Computed values

The point defect Ca_Y in rhombohedral yttrium oxyfluoride was studied in DD-RSH-CAM (remark: the host's gap may be too wide; this method missed its lab check), where its (-1/+1) transition level above the valence band equals 2.61 eV and its (-1/+1) transition level below the conduction band equals 5.92 eV.

Within LAK on r²SCAN geometries, an In atom (bonded to 6 O; 3.71 Å from the defect) at an O vacancy (charge +2; the missing O was bonded to 3 In and 1 Ga; nearest metals In at 2.2 Å, Ga at 2.2 Å, In at 2.3 Å, In at 2.5 Å and In at 3.3 Å) in a-InGaO (In:Ga = 3:1) (remark: such values missed their lab check, which had only other elements; a learned potential made the glass; the structure isn't a minimum in HSE06) is found to have a quadrupole coupling constant C_Q of ¹¹⁵In of 187 MHz.

bulk diffusion of Au in Cu was studied in PBEsol (remark: the same calculation in r2SCAN missed its lab check), where its relative stability of substitutional Au (energy above the lowest-energy Au state there) equals 0.00 eV and its energy of the Au–vacancy complex on Cu sites above the most stable Au configuration there equals 1.10 eV.

A surface Zn atom (bonded to 3 O, and to O of the adsorbate; 1.3 Å below the adsorbate-free surface's top heavy atom) beside intact adsorbed CO on hydroxylated w-ZnO(0001) with a bridging OH coverage of 5.6 nm⁻² (surface coverage 0.92 nm⁻²) was studied in r²SCAN ΔSCF on r²SCAN+rVV10 geometries (remark: the slab has an unscreened polarization field; a bond of the surface opens), where its final-state contribution to the Zn 2p3/2 core-level shift relative to the substrate peak equals 0.19 eV.

Pt_2 on bare Si(100)-p(2×2) with tilted (buckled) dimers (lowest energy found, reactions with the surface allowed) was studied in r²SCAN+rVV10 (remark: an atom lies within the surface; it reacts with the surface, and a lower structure may well be missing), where its minimum intra-cluster Pt-Pt bond length equals 2.93 angstrom, its overall charge state of the cluster from Bader charge analysis equals -2.67 e and its adhesion energy relative to the free cluster frozen in its supported geometry (positive = bound) equals 10.77 eV.

Within r²SCAN+rVV10, the band of the bend of OH bonded to Si (mixed with the Si-O stretch of OH bonded to Si; motion of the slab's own bonds; one mode per cell) at the reacting site before the step O-H* + RuCp2 → O-Ru(C5H5)* + CpH on α-cristobalite SiO2(101) slab bearing 4.9 single silanols (≡Si-OH) per square nanometer of surface (cell area 1.6 nm²) (remark: not checked against measurements) is found to have an absolute IR intensity A per cell (E-field perpendicular to the surface) of 2.2 km/mol.

The H_i-V_Al associate in theta-alumina in #12 (charge -1, spin 1/2, on the Al site with 4 O at a mean 1.77 Å, about Cs symmetry, nucleus: O with 2 Al at 1.89 to 1.90 Å, with the most spin) was studied in DD-PBE0 on HSE06 geometries, where its isotropic ¹⁷O HFCC equals -54.8 MHz, its anisotropic part b of the ¹⁷O hyperfine interaction (A∥ = a_iso + 2b) equals -135 MHz, its nuclear quadrupole coupling constant of ¹⁷O equals -15.7 MHz and its ∫(ρ↑ − ρ↓) dV over the atom's Voronoi cell equals 0.918 electrons.

tetragonal SnO2 (P42/mnm) doped with 5.7×10²⁰ cm⁻³ I (1.04% of the O sites) (supercell with periodic neutral dopants, lattice constants from r2SCAN for the undoped host, m site, no spin-orbit) was studied in TASK on r²SCAN geometries (remark: not checked against measurements; another form is close in energy, and other methods may prefer it), where its Ω_cell × rms electron–dopant matrix element Mkk′ for k and k′ 0.57 Å⁻¹ apart at 1.07 eV from the band edge equals 100 eV Å³.

Within r²SCAN+rVV10, the band of the skeletal bend at CH bonded to two C and two Ta (mixed with the symmetric Ta-C stretch of CH bonded to two C and two Ta; the lower in wavenumber of 2 such; 2 modes per cell) at the reacting site after the step RuCp2 → Ru(C5H5)* + C5H5* on Ta(110) with no preadsorbed species (cell area 1.2 nm²) (remark: not checked against measurements; the product may have lower forms) is found to have an absolute IR intensity A per cell (E-field perpendicular to the surface) of 0.2 km/mol.

Within TASK, interstitial carbon near the 4H-SiC(11-20)/SiO2 interface (interface 2, 4.6 Å inside the a-SiO2, the +2 charge state binding to 1 O and 1 Si, the -2 state to 1 O and 2 Si) (remark: one site in one model; includes a wider rearrangement of the stack; its rebonding leaves an atom further out short of a bond; not converged with the cell's size; the same calculation in HSE06 missed its lab check) is found to have an effective correlation energy U (negative for negative-U behavior), charge state +1 of -1.00 eV.

Within PBEsol on rescaled r²SCAN geometries, a free-standing 0.72 nm thick (0001) film of TaN in P-6m2 (5 atomic layers, both faces Ta-terminated, with 6.7 F atoms/nm² adsorbed in an ordered layer on the top face) (remark: functionals differ widely on its moments) is found to have a density of states at the Fermi energy per conductor atom of 0.315 states/(eV atom).

The reaction HCl(g) → HCl(surface, split or whole) on previously adsorbate-free (110) face of GaAs loaded with 4.4 HCl per square nanometer (1.35 nm² surface cell) was studied in HSE06//r²SCAN+rVV10 (remark: r2SCAN+rVV10 missed its lab check on metals), where its ΔEr averaged over coverage from 0 to this value equals -1.22 eV and its average reaction energy from 2.2 per nm² to this coverage equals -1.29 eV.

Within HSE06, Pt on Si's site in 3C-SiC in F-43m (3C polytype, charge 0, spin 1, about Cs symmetry, nucleus: C with 4 Si at 1.88 to 1.89 Å, 4.76 Å from the atom with the most spin, mean of 4 alike, the higher in isotropic coupling's size of 2 such) (remark: the ground state is unsure) is found to have a principal ¹³C hyperfine coupling constant of smallest magnitude of 4.51 MHz, a ¹³C hyperfine principal value A2 (intermediate in magnitude) of 4.54 MHz, a ¹³C hyperfine tensor eigenvalue with the largest absolute value of 6.87 MHz and a core-polarization contribution to the ¹³C isotropic hyperfine coupling constant of -0.63 MHz.

the SiCl2I2/HfSi(210) adsorption system (Si-terminated surface, crystal axes chosen so that b < c < a) was studied in rev-vdW-DF2 (remark: this method missed its lab check on binding energies; a pose with a barely broken bond is lower; some starts fell apart, so it may be short-lived), where its Gibbs free energy change on adsorption (harmonic) at 200 °C and 10 Pa equals -0.99 eV, its Gibbs free energy change on adsorption (harmonic) at 300 °C and 10 Pa equals -0.73 eV and its Gibbs free energy change on adsorption (harmonic) at 400 °C and 10 Pa equals -0.47 eV.

Within RPBE//rev-vdW-DF2, bond scission CH3CH(CH3)OH* → CH3C(CH3)OH* + H* on Mo(110) bearing 1.1 coadsorbed toluene per nm² (surface cell area 1.75 nm²) (remark: the clean surface's cell may differ in width) is found to have a ΔETS relative to the clean surface (gas-phase reference for both) of 0.14 eV.

the wet chemical oxidation of the In-As bond in InAs (cluster model In(OH)2(H2O)-AsH2) by aqueous H2O2 (1 M etchant, +4 explicit H2O, multi-step oxidation) was studied in LC-ωPBE-D3(BJ)/SMD//B3LYP-D4 (remark: this method missed its lab check; the vibrations don't confirm a saddle; includes the metal's uptake of water; the metal may hold too few waters), where its Gibbs free energy of TS3 (In-As bond cleavage) relative to the separated reactants at 25 °C equals -274.4 kJ mol⁻¹.

The S_O-N_O associate in monoclinic hafnium oxide in #14 (charge 0, spin 1/2, on the O site with 4 Hf at a mean 2.20 Å and the O site with 3 Hf at a mean 2.08 Å, about C1 symmetry, nucleus: Hf with 5 O at 2.06 to 2.25 Å, 1 N at 2.18 Å and 1 S at 2.59 Å, 2.18 Å from the atom with the most spin) was studied in HSE06 (remark: this charge is never the stable one; the isotropic part lacks core polarization), where its ¹⁷⁷Hf isotropic hyperfine parameter a_iso equals -18.4 MHz and its ¹⁷⁷Hf anisotropic hyperfine parameter b (A∥ = a + 2b) equals 2.03 MHz.

An O atom (bonded to 3 In and 1 Ga at 1.91 to 2.47 Å) in amorphous In-Ga oxide (In:Ga = 2:1) (defect-free, quenched sample 6) was studied in HSE06 on r²SCAN geometries (remark: such values missed their lab check; a learned potential made the glass), where its ¹⁷O quadrupole coupling C_Q (eQV_zz/h) equals 2.14 MHz.

Within HSE06, the point defect Ru_Ga in wurtzite gallium nitride in #186 (charge 0, spin 1/2, about Cs symmetry, nucleus: Ga with 4 N at 1.94 to 1.96 Å, 3.11 Å from the atom with the most spin, mean of 2 alike) (remark: the isotropic part lacks core polarization) is found to have a ⁶⁹Ga isotropic hyperfine coupling of -11.8 MHz and a dipolar hyperfine coupling T(⁶⁹Ga) (A∥ = A_iso + 2T) of 1.17 MHz.

ZnTe (F-43m) with Na on 6.25% of the Zn sites (1.1×10²¹ cm⁻³) (periodic array of neutral dopants, at the undoped r2SCAN+rVV10 lattice, no spin-orbit coupling) was studied in r²SCAN (remark: not checked against measurements), where its Fermi level depth below the valence band maximum (undoped host, rigid-band approximation, same hole concentration) equals 0.252 eV and its rigid-band DOS at EF of the host at the same p-type carrier concentration equals 7e+21 per eV per cm³.

Within PBEsol ΔSCF on HSE06 geometries, an O atom (bonded to 1 H at 0.97 Å, 1 Ga at 1.86 Å and 1 In at 2.35 Å; bonded to the added H; 6.3 Å into the amorphous InGaZnO4 from the interface) at C on O's site with added H (charge +5; 5.2 Å into the amorphous InGaZnO4 from the interface) in a stack of amorphous InGaZnO4 with an amorphous SiO2 overlayer (remark: atoms' shifts narrowly missed their lab check; one small model of the interface; includes a wider rearrangement of the stack; an unsure alignment; atoms move off their sites) is found to have a XPS binding-energy shift of O 1s from the same atom's defect-free value of 1.27 eV, an initial-state component of the O 1s CLS vs. the same atom in the defect-free cell of 0.76 eV and a final-state contribution to the O 1s core-level shift relative to the same atom without the defect of 0.51 eV.

Within HSE06, the point defect Co_i in ordered Ga0.75Al0.25P in #215 (alloy with ordered site occupancies) is found to have a minimum Co–Ga interatomic distance in charge state +1 of 2.49 angstrom and a minimum Co–P interatomic distance in charge state 0 of 2.37 angstrom.

Within ωB97X-D3(BJ), the transition state for gas-phase ligand exchange between TaH2Br3 and SiH4 to give TaH3Br2 and SiH3Br (reaction path with spin multiplicity 1) is found to have an imaginary frequency ν‡ (absolute value) of 211 cm^-1, a Ta–Si distance for the extra bond between the two reactants of 3.22 angstrom, a Mayer bond order of the extra tantalum–silicon bond connecting the two reactant fragments of 0.23 and an overall charge on the first reactant's atoms by Hirshfeld (stockholder) partitioning of 0.03 e.

A Zn atom (bonded to 4 O; 3.96 Å from the defect) at an O vacancy with one H 2.9 Å away (charge -1; as H on metal; the missing O was bonded to 3 In; the metals nearest to the vacant site are In at 1.9 Å, In at 1.9 Å, In at 2.0 Å, Zn at 2.9 Å and Ga at 3.5 Å) in amorphous InGaZnO4 (cooled at 3 K/ps) was studied in LAK on r²SCAN geometries (remark: such values missed their lab check; a learned potential made the glass; metals trap two of the electrons, and in HSE06 such forms are almost never as stable as charge +1; includes a lasting rearrangement of the glass), where its C_Q(⁶⁷Zn) equals 20.3 MHz.